Calculations on titanium substituting for scandium in Sc$_{3}$Ir$_{2}$CoSn$_{3}$ (space group P$\bar{6}$2m) (1-in-9 replacement) with HSE03 yield a DOS near E$_{F}$ (about ±0.4 eV) of 0.243 states/eV per atom, a spin polarization around the Fermi energy of -8.61 %, a net μ$_{spin}$ per cell of 1.679 μ_B and a maximum site-projected spin moment of 1.154 μ_B.

Calculations on In$_{2}$AlSb$_{3}$ (space group P1) with HSE03 yield a DOS near E$_{F}$ (about ±0.4 eV) of 0.350 states/eV per atom.

Calculations on Co$_{3}$Pt$_{13}$ (space group Amm2) with DFT-r2SCAN yield a DOS near E$_{F}$ (about ±0.4 eV) of 1.074 states/eV per atom, a spin polarization around the Fermi energy of -31.74 % and a maximum site-projected spin moment of 2.335 μ_B.

Calculations on a neutral Y vacancy (next to 3 S and 3 Se) in Y3SeS2 (space group P-3m1) (24-atom cell) with WC yield a DOS near E$_{F}$ (about ±0.4 eV) of 0.395 states/eV per atom.

With HSEsol, we obtain for neutral interstitial nitrogen in Zr$_{5}$TiN$_{6}$ (space group P$\bar{3}$m1) (simulation box of 36 atoms) a DOS near E$_{F}$ (about ±0.4 eV) of 0.263 states/eV per atom.

Calculations on Nb$_{2}$CoRh (space group C2/m) with DFT-PBEsol yield a DOS near E$_{F}$ (about ±0.4 eV) of 1.060 states/eV per atom and a highest zone-center phonon frequency of the computed cell of 259.6 1/cm.

With DFT-PBEsol, we obtain for a neutral Se vacancy (site 3 of 3) in TiSnS2Se2 (space group Cm) (36-atom cell) a DOS near E$_{F}$ (about ±0.4 eV) of 0.351 states/eV per atom.

With DFT-HSE06, we obtain for carbon substituting for silicon in Sc$_{4}$Si$_{3}$ (space group I$\bar{4}$3d) (1-in-12 replacement) a DOS near E$_{F}$ (about ±0.4 eV) of 0.330 states/eV per atom.

Calculations on germanium substituting for cobalt in C15 TiCo$_{2}$ (space group Fd$\bar{3}$m) (1-in-16 replacement) with OFR2 yield a DOS near E$_{F}$ (about ±0.4 eV) of 1.361 states/eV per atom.

With DFT-r2SCAN, we obtain for iron substituting for nickel (11-fold site) in Ni$_{2}$Ge (dinickel germanide) (space group P6$_{3}$/mmc) (1-in-24 replacement) a DOS near E$_{F}$ (about ±0.4 eV) of 0.554 states/eV per atom, a spin polarization around the Fermi energy of -1.87 %, a net μ$_{spin}$ per cell of 2.329 μ_B and a maximum site-projected spin moment of 2.153 μ_B.

With HSE12s, we obtain for Ba$_{2}$Cu$_{2}$SO$_{3}$ (space group Fmmm) a DOS near E$_{F}$ (about ±0.4 eV) of 0.215 states/eV per atom, a G$_{VRH}$ of 42.53 GPa, a VRH Young's modulus of 109.5 GPa, a highest zone-center phonon frequency of the computed cell of 571.4 1/cm, a VRH Poisson's ratio of 0.288 and a polycrystalline longitudinal sound velocity of 4.996 km/s.

With DFT-PBEsol, we obtain for aluminum substituting for iron in Ta$_{3}$W$_{2}$Fe (space group P4/mmm) (1-in-4 replacement) a DOS near E$_{F}$ (about ±0.4 eV) of 0.677 states/eV per atom, a spin polarization around the Fermi energy of 13.24 %, a net μ$_{spin}$ per cell of 2.145 μ_B and a maximum site-projected spin moment of 1.201 μ_B.